First-principles data

We ran r²SCAN on rhombohedral La₃YTi₄O₁₄ (R3̄m) and found that its ε_elec from r2SCAN is 5.54.

We ran r²SCAN on Y2NiIn2Sn4 (Cmmm) and found that its theoretical density is 7.20 g/cm3, its energy relative to the most stable decomposition products is 18 meV/atom, its cohesive energy is 3.90 eV per atom and its DOS(E_F) is 0.42 per eV per atom.

When cubic Sr₂OsH₆ (Fm3̄m) is calculated with r²SCAN, the phononic thermal conductivity κ_ph parallel to the crystallographic a axis at 300 K from the BTE at the r2SCAN level is 13.80 W/mK, the r2SCAN lattice thermal conductivity κ_L in the b direction at 300 K from the phonon Boltzmann equation is 13.80 W/mK, the lattice thermal conductivity κ_L in the c direction at 300 K from the phonon BTE with the r2SCAN functional is 13.80 W/mK, the phonon mean free path at 50% cumulative lattice thermal conductivity at 300 K (BTE, r2SCAN) is 48.6 nm, the isotopically pure average lattice thermal conductivity at 300 K (r2SCAN, BTE) is 14.09 W/mK and the four-phonon scattering fraction for heat-carrying modes at 300 K from the Boltzmann transport equation with r2SCAN is 15.0 %.

We ran r2SCAN+rVV10 on monoclinic ZrHSe (Cm) and found that its formation energy is -1.18 eV per atom.

We ran r²SCAN on α-gallium germanium telluride and found that its low-frequency dielectric constant is 11.3.

When hexagonal CaLuHg₆ (P6̄m2) is calculated with r²SCAN, the theoretical density is 12.57 g/cm3, the energy relative to the most stable decomposition products is 5 meV/atom, the cohesive energy is 1.52 eV per atom and the DOS(E_F) is 0.48 per eV per atom.

We ran r2SCAN+rVV10 on rhombohedral AgSn₄Se₈ (R3̄m) and found that its theoretical density is 5.98 g/cm3, its energy relative to the most stable decomposition products is 2 meV/atom, its cohesive energy is 3.39 eV per atom and its DOS(E_F) is 0.15 per eV per atom.

When the (130) surface of Hf3PdC (Cmcm) is calculated with r²SCAN, the surface energy σ is 1.97 J m-2.

We ran r²SCAN on orthorhombic Hg₃Te₂Se (Imm2) and found that its theoretical density is 7.75 g/cm3, its energy relative to the most stable decomposition products is 8 meV/atom, its cohesive energy is 1.62 eV per atom and its DOS(E_F) is 0.01 per eV per atom.

We ran r2SCAN+rVV10 on rhombohedral ordered Hg₀.₂Cd₀.₈Se (R3m) and found that its shear modulus G is 14 GPa and its Young's modulus is 39 GPa.

When tetragonal DyTh₃Pd₁₂ (P4/mmm) is calculated with r²SCAN, the shear modulus G is 63 GPa and the Young's modulus is 165 GPa.

When trigonal ordered CdSe₀.₅S₀.₅ (P3m1) is calculated with Boltzmann equation in r2SCAN, the r2SCAN BTE coherent share of κ_lat at 300 K is 0.70 %, the highest-to-lowest directional ratio of lattice thermal conductivity κ_l at 300 K obtained by solving the BTE with r2SCAN force constants is 1.01, the κ_lat along the lowest-conductivity axis (T = 300 K, BTE, r²SCAN) is 8.12 W/mK, the r2SCAN Boltzmann-equation mean phonon linewidth relative to frequency at 300 K is 2.00 % and the lattice thermal conductivity (κ_xx + κ_yy + κ_zz)/3 at 300 K (r2SCAN, BTE) is 8.19 W/mK.